Computed values

r²SCAN gives hydrogen interstitial close to the amorphous Al2O3/amorphous InGa3Zn2O8 interface (2.4 Å from interface 2 in a-Al2O3, bonded to 1 O for q = +1 and to 2 Al for q = -1) (remark: one site in one model; one charge is only metastable; the same calculation in HSE06 missed its lab check) a transition level above valence band of amorphous InGa3Zn2O8 (+1/0) of 4.71 eV and a transition level above valence band of amorphous InGa3Zn2O8 (+1/-1) of 3.13 eV.